Simulation summary

crystal & space group & lab value & functional & result \\
\hline
Ba3IrO6 & C2/m & - & r²SCAN shifted to the HSE06 gap & b-axis refractive index at 589 nm 2.51; refractive index at 589 nm for light polarized along c 2.51; index of refraction for 589 nm light polarized perpendicular to the bc-plane 2.70 \\
hexagonal gadolinium hydroxide & - & - & r²SCAN shifted to the HSE06 gap & ordinary index n_o at 589 nm (E ⊥ c) 1.78; refractive index at 589 nm for light polarized along c 1.81 \\
C18H13FO2 & P21 & - & r²SCAN+rVV10 shifted to the HSE06 gap & index of refraction at 589 nm approximately perpendicular to the bc-plane 1.71; b-axis refractive index at 589 nm 1.88; principal index of refraction at λ = 589 nm with vibration direction 8° from c 2.16 \\
Sr6AsP3 & P21/c & - & r²SCAN+rVV10 shifted to the HSE06 gap & 589 nm refractive index along an indicatrix axis inclined at 4° to a 3.12; refractive index at 589 nm approximately along c* 3.21; b-axis refractive index at 589 nm 3.28 \\
C14H36Cd2Cl8N6 & P-1 & - & r²SCAN+rVV10 shifted to the HSE06 gap & 589 nm refractive index along an indicatrix axis inclined at 40° to a 1.65; refractive index for 589 nm light polarised at an angle of 25° to the b-axis 1.65; principal index of refraction at λ = 589 nm with vibration direction 43° from c 1.66 \\
LiHgNpO5 & C2/c & - & r²SCAN shifted to the HSE06 gap with spin–orbit coupling & b-axis refractive index at 589 nm 2.21; 589 nm refractive index along an indicatrix axis inclined at 3° to a 2.29; refractive index at 589 nm approximately along c* 2.40 \\
RbLiLa2S4 & Cmcm & - & r²SCAN+rVV10 shifted to the HSE06 gap & refractive index n_a at 589 nm 2.33; b-axis refractive index at 589 nm 2.28; refractive index at 589 nm for light polarized along c 2.32 \\
Ba2AmZrO6 & P4/mmm & - & r²SCAN shifted to the HSE06 gap & ordinary index n_o at 589 nm (E ⊥ c) 2.09; refractive index at 589 nm for light polarized along c 2.11 \\
C15H15F2N3O4S & P-1 & - & r²SCAN+rVV10 shifted to the HSE06 gap & 589 nm refractive index along an indicatrix axis inclined at 8° to a 1.54; RI (λ = 589 nm, close to the ac-plane normal) 1.88; principal index of refraction at λ = 589 nm with vibration direction 17° from c 2.38 \\
C18H19NO2 & P-1 & - & r²SCAN+rVV10 shifted to the HSE06 gap & principal index of refraction at λ = 589 nm with vibration direction 13° from c 1.64; 589 nm refractive index along an indicatrix axis inclined at 21° to a 1.86; refractive index for 589 nm light polarised at an angle of 25° to the b-axis 1.86 \\
KPdPaTe3 & Cmcm & - & r²SCAN+rVV10 shifted to the HSE06 gap & refractive index n_a at 589 nm 3.64; b-axis refractive index at 589 nm 3.17; refractive index at 589 nm for light polarized along c 3.84 \\
(NH4)2V(NH3)Cl5 & Pnma & - & r²SCAN+U+rVV10 shifted to the HSE06 gap & refractive index n_a at 589 nm 1.76; b-axis refractive index at 589 nm 1.72; refractive index at 589 nm for light polarized along c 1.78 \\
Rb4BeH6 & Cm & - & r²SCAN shifted to the HSE06 gap & principal index of refraction at λ = 589 nm with vibration direction 13° from c 1.63; b-axis refractive index at 589 nm 1.64; 589 nm refractive index along an indicatrix axis inclined at 16° to a 1.65 \\
CsLiAc2O4 & Cmcm & - & r²SCAN shifted to the HSE06 gap & refractive index n_a at 589 nm 1.92; b-axis refractive index at 589 nm 1.91; refractive index at 589 nm for light polarized along c 1.93 \\
SrAs2O4 & C2 & - & r²SCAN+rVV10 shifted to the HSE06 gap & 589 nm refractive index along an indicatrix axis inclined at 3° to a 1.82; refractive index at 589 nm approximately along c* 1.84; b-axis refractive index at 589 nm 1.87 \\
Tl3Ba2US6 & C2/m & - & r²SCAN+rVV10 shifted to the HSE06 gap & 589 nm refractive index along an indicatrix axis inclined at 7° to a 2.59; b-axis refractive index at 589 nm 2.60; refractive index at 589 nm approximately along c* 2.69 \\
C18H16FNO & P21 & - & r²SCAN+rVV10 shifted to the HSE06 gap & b-axis refractive index at 589 nm 1.73; index of refraction at 589 nm approximately perpendicular to the bc-plane 1.77; principal index of refraction at λ = 589 nm with vibration direction 4° from c 2.02 \\
Rb2UI2Br4 & C2/m & - & r²SCAN+U shifted to the HSE06 gap & refractive index for 589 nm light polarised at an angle of 9° to the b-axis 1.83; principal index of refraction at λ = 589 nm with vibration direction 9° from c 1.83; index of refraction for 589 nm light polarized perpendicular to the bc-plane 1.88 \\
C3H6N2O4 & P21/c & - & r²SCAN+rVV10 shifted to the HSE06 gap & b-axis refractive index at 589 nm 1.47; 589 nm refractive index along an indicatrix axis inclined at 15° to a 1.71; principal index of refraction at λ = 589 nm with vibration direction 29° from c 1.75 \\
C11H16ClNO3 & P-1 & - & r²SCAN+rVV10 shifted to the HSE06 gap & refractive index n_a at 589 nm 1.59; refractive index for 589 nm light polarised at an angle of 14° to the b-axis 1.91; refractive index at 589 nm approximately along c* 2.06 \\
Li2PaUN4 & I-4m2 & - & r²SCAN shifted to the HSE06 gap & ordinary index n_o at 589 nm (E ⊥ c) 2.78; refractive index at 589 nm for light polarized along c 2.75 \\
Mg2PH & R-3m & - & r²SCAN shifted to the HSE06 gap & ordinary index n_o at 589 nm (E ⊥ c) 2.40; refractive index at 589 nm for light polarized along c 2.14 \\
K2Fe2CrSe4 & C2/m & - & r²SCAN shifted to the HSE06 gap & refractive index n_a at 589 nm 2.46; refractive index n for 589 nm light polarised normal to (001) 2.37; b-axis refractive index at 589 nm 3.00 \\
C15H17N5S2 & P-1 & - & r²SCAN+rVV10 shifted to the HSE06 gap & 589 nm refractive index along an indicatrix axis inclined at 17° to a 1.73; principal index of refraction at λ = 589 nm with vibration direction 19° from c 1.98; refractive index for 589 nm light polarised at an angle of 46° to the b-axis 2.06 \\
RbIrCdH6 & P312 & - & r²SCAN shifted to the HSE06 gap with spin–orbit coupling & ordinary index n_o at 589 nm (E ⊥ c) 2.01; refractive index at 589 nm for light polarized along c 1.84 \\
LiAlPo2 & I-42d & - & r²SCAN shifted to the HSE06 gap with spin–orbit coupling & ordinary index n_o at 589 nm (E ⊥ c) 3.22; refractive index at 589 nm for light polarized along c 3.31 \\
PbEu3I8 & P3m1 & - & r²SCAN+rVV10 shifted to the HSE06 gap & ordinary index n_o at 589 nm (E ⊥ c) 2.13; refractive index at 589 nm for light polarized along c 2.03 \\
KH2F3 & C2/c & KH2F3 (phase not stated): refractive index 1.305 (at 589 nm, least principal value) & r²SCAN shifted to the HSE06 gap & principal index of refraction at λ = 589 nm with vibration direction 8° from c 1.32; b-axis refractive index at 589 nm 1.36; index of refraction at 589 nm approximately perpendicular to the bc-plane 1.37 \\
In2Te3 (indium(III) telluride) & Cm & - & r²SCAN+rVV10 shifted to the HSE06 gap & principal index of refraction at λ = 589 nm with vibration direction 16° from c 4.61; b-axis refractive index at 589 nm 3.80; 589 nm refractive index along an indicatrix axis inclined at 18° to a 3.84 \\
α-molybdenum(II) chloride & - & - & r²SCAN+U+rVV10 shifted to the HSE06 gap & refractive index n_a at 589 nm 2.61; b-axis refractive index at 589 nm 2.53; refractive index at 589 nm for light polarized along c 2.53 \\
RaPbF4 & P4/nmm & - & r²SCAN+rVV10 shifted to the HSE06 gap & ordinary index n_o at 589 nm (E ⊥ c) 1.78; refractive index at 589 nm for light polarized along c 1.76 \\
CdSbS2Cl & Pnma & - & r²SCAN shifted to the HSE06 gap & refractive index n_a at 589 nm 2.76; b-axis refractive index at 589 nm 3.21; refractive index at 589 nm for light polarized along c 2.91 \\